DFT results

N(CH3)2 adsorbed on Al-terminated Al3Ta(110) by rev-vdW-DF2 => closest N(ads)–Al(surf) contact 2.02 Å, r(C–H) within the adsorbate 1.10 Å, r(C–N) within the adsorbate 1.48 Å